DFT results

| Compound | Space group | Case | Method | Remark | Local spin population from Voronoi analysis [electrons] |
|---|---|---|---|---|---|
| diamond cubic silicon | Fd-3m | substitutional iron impurity (Fe(Si)), charge +1, spin 3/2, about Cs symmetry, nucleus: Si with 3 Si at 2.32 to 2.37 Å and 1 Fe at 2.39 Å, 2.39 Å from the atom with the most spin, mean of 2 alike | DD-PBE0 on HSE06 geometries | not fully relaxed; may be spin-contaminated; not a gapped ground state in this method; sensitive to the k-mesh | -0.091 |